Calculated properties

gadolinium dioxycarbonate [Cmcm] was studied in r²SCAN, where its O 2p orbital occupancy per atom equals 4.8 and its occupied O 2p band centre relative to the VBM equals -2.51 eV.

Within r²SCAN, Mg3RhCu2 [P-3m1] is found to have a Rh 4d orbital occupancy per atom of 9.0, a rhodium 4d band centre (filled states only, Fermi level at zero) of -2.10 eV, a Cu 3d orbital occupancy per atom of 9.9 and a copper 3d band centre (filled states only, Fermi level at zero) of -3.17 eV.

Within r²SCAN, NaAl(CO3)(OH)2 [Imma] is found to have an Al 3p orbital occupancy per atom of 0.7, an occupied Al 3p band centre relative to the VBM of -4.94 eV, a H 1s orbital occupancy per atom of 0.3, an occupied H 1s band centre relative to the VBM of -6.32 eV, a C 2p orbital occupancy per atom of 1.4 and an occupied C 2p band centre relative to the VBM of -5.79 eV.

Within r²SCAN, GeTaS2 [P6_3/mmc] is found to have a Ge 4s orbital occupancy per atom of 1.8, a germanium 4s band centre (filled states only, Fermi level at zero) of -7.50 eV, a Ge 4p orbital occupancy per atom of 2.1, a germanium 4p band centre (filled states only, Fermi level at zero) of -3.13 eV, a Ta 5d orbital occupancy per atom of 4.0 and a S 3p orbital occupancy per atom of 4.4.

AgRh2Se4 [Fd-3m] was studied in r²SCAN, where its Ag 4d orbital occupancy per atom equals 9.7, its silver 4d band centre (filled states only, Fermi level at zero) equals -4.15 eV, its Rh 4d orbital occupancy per atom equals 8.0, its rhodium 4d band centre (filled states only, Fermi level at zero) equals -2.51 eV, its Se 4p orbital occupancy per atom equals 4.4 and its selenium 4p band centre (filled states only, Fermi level at zero) equals -3.47 eV.

Within r2SCAN+rVV10, Sc3ZrSb4 [Cmmm] is found to have a Sc 3d orbital occupancy per atom of 1.9, a scandium 3d band centre (filled states only, Fermi level at zero) of -2.55 eV, a Zr 4d orbital occupancy per atom of 3.0, a zirconium 4d band centre (filled states only, Fermi level at zero) of -2.83 eV, a Sb 5s orbital occupancy per atom of 1.6 and an antimony 5s band centre (filled states only, Fermi level at zero) of -9.83 eV.

Within r2SCAN+rVV10, rhombohedral zinc thioindate is found to have a Zn 3d orbital occupancy per atom of 10, an occupied Zn 3d band centre relative to the VBM of -5.88 eV, an In 5s orbital occupancy per atom of 0.9, an occupied In 5s band centre relative to the VBM of -7.32 eV, an In 5p orbital occupancy per atom of 1.5 and a S 3p orbital occupancy per atom of 4.8.

Within r²SCAN, Ti2MnRh2CuAl2 [P-4m2] is found to have a Ti 3d orbital occupancy per atom of 2.8, a titanium 3d band centre (filled states only, Fermi level at zero) of -2.37 eV, a Mn 3d orbital occupancy per atom of 6.1, a manganese 3d band centre (filled states only, Fermi level at zero) of -1.24 eV, a Rh 4d orbital occupancy per atom of 8.4 and a rhodium 4d band centre (filled states only, Fermi level at zero) of -3.38 eV.

K2C5O9N8 [P-1] was studied in r²SCAN, where its N 2p orbital occupancy per atom equals 2.6 and its occupied N 2p band centre relative to the VBM equals -5.08 eV.

Within r²SCAN, ScHf3Cu2 [P4mm] is found to have a Sc 3d orbital occupancy per atom of 1.9, a scandium 3d band centre (filled states only, Fermi level at zero) of -1.10 eV, a Hf 5d orbital occupancy per atom of 3.2, a hafnium 5d band centre (filled states only, Fermi level at zero) of -1.64 eV, a Cu 3d orbital occupancy per atom of 9.7 and a copper 3d band centre (filled states only, Fermi level at zero) of -3.34 eV.

Ba6Y3Cu6Co3O22 [P2/m] was studied in r2SCAN+U, where its Ba 5p orbital occupancy per atom equals 5.9, its barium 5p band centre (filled states only, Fermi level at zero) equals -11.00 eV, its Y 4d orbital occupancy per atom equals 1.2, its yttrium 4d band centre (filled states only, Fermi level at zero) equals -3.21 eV, its Cu 3d orbital occupancy per atom equals 9.2 and its copper 3d band centre (filled states only, Fermi level at zero) equals -3.78 eV.

Within r2SCAN+rVV10, C28H26N4NiS4 [P-1] is found to have a C 2p orbital occupancy per atom of 2.7, an occupied C 2p band centre relative to the VBM of -5.80 eV, a S 3p orbital occupancy per atom of 4.3 and an occupied S 3p band centre relative to the VBM of -3.27 eV.

Mg2HfRh4Sn [P4/mmm] was studied in r²SCAN, where its Sn 5p orbital occupancy per atom equals 3.0 and its tin 5p band centre (filled states only, Fermi level at zero) equals -4.26 eV.

Within r2SCAN+rVV10, Rb6Ba4Cu12Se13 [Im-3] is found to have a Rb 4p orbital occupancy per atom of 6.0, an occupied Rb 4p band centre relative to the VBM of -12.00 eV, a Ba 5p orbital occupancy per atom of 6.0, an occupied Ba 5p band centre relative to the VBM of -13.22 eV, a Cu 3d orbital occupancy per atom of 9.8 and an occupied Cu 3d band centre relative to the VBM of -2.15 eV.

RbAg2PSe2S2 [C2] was studied in r2SCAN+rVV10, where its Rb 4p orbital occupancy per atom equals 6.0, its occupied Rb 4p band centre relative to the VBM equals -11.07 eV, its Ag 4d orbital occupancy per atom equals 9.8, its occupied Ag 4d band centre relative to the VBM equals -3.95 eV, its P 3p orbital occupancy per atom equals 2.9 and its Se 4p orbital occupancy per atom equals 4.6.

Y3Ir3In2Sn [Amm2] was studied in r²SCAN, where its Y 4d orbital occupancy per atom equals 2.0, its yttrium 4d band centre (filled states only, Fermi level at zero) equals -2.62 eV, its Ir 5d orbital occupancy per atom equals 8.2, its iridium 5d band centre (filled states only, Fermi level at zero) equals -2.40 eV, its In 5s orbital occupancy per atom equals 1.1 and its indium 5s band centre (filled states only, Fermi level at zero) equals -6.08 eV.

BaNi2As4 [Fddd] was studied in r²SCAN, where its As 4p orbital occupancy per atom equals 3.7 and its arsenic 4p band centre (filled states only, Fermi level at zero) equals -3.83 eV.

Within r2SCAN+rVV10, C16H14CoN2O5 [P-1] is found to have a N 2p orbital occupancy per atom of 3.3, an occupied N 2p band centre relative to the VBM of -5.34 eV, a H 1s orbital occupancy per atom of 0.6, an occupied H 1s band centre relative to the VBM of -6.56 eV, a Co 3d orbital occupancy per atom of 7.2 and an occupied Co 3d band centre relative to the VBM of -1.78 eV.

Na4BiIn3S8 [R-3m] was studied in r²SCAN, where its S 3p orbital occupancy per atom equals 4.9 and its occupied S 3p band centre relative to the VBM equals -2.19 eV.

CaPt2InSi [P4/nmm] was studied in r²SCAN, where its Si 3p orbital occupancy per atom equals 3.0 and its silicon 3p band centre (filled states only, Fermi level at zero) equals -4.34 eV.

Within r²SCAN, elpasolite-type K2NaGaF6 [Fm-3m] is found to have a F 2p orbital occupancy per atom of 5.7 and an occupied F 2p band centre relative to the VBM of -1.05 eV.

Ir4PdIn5 [P4/mmm] was studied in r²SCAN, where its Pd 4d orbital occupancy per atom equals 9.4, its palladium 4d band centre (filled states only, Fermi level at zero) equals -3.48 eV, its Ir 5d orbital occupancy per atom equals 8.2, its iridium 5d band centre (filled states only, Fermi level at zero) equals -2.62 eV, its In 5s orbital occupancy per atom equals 0.9 and its indium 5s band centre (filled states only, Fermi level at zero) equals -7.19 eV.

Within r2SCAN+U, vanadium disulfate [P1] is found to have a V 3d orbital occupancy per atom of 2.9, an occupied V 3d band centre relative to the VBM of -3.55 eV, a S 3p orbital occupancy per atom of 1.2, an occupied S 3p band centre relative to the VBM of -6.73 eV, an O 2p orbital occupancy per atom of 4.8 and an occupied O 2p band centre relative to the VBM of -3.61 eV.

Within r2SCAN+U, BaNdCuO2(BO3) [P4bm] is found to have a B 2p orbital occupancy per atom of 1.0, an occupied B 2p band centre relative to the VBM of -4.73 eV, an O 2p orbital occupancy per atom of 5.1 and an occupied O 2p band centre relative to the VBM of -2.75 eV.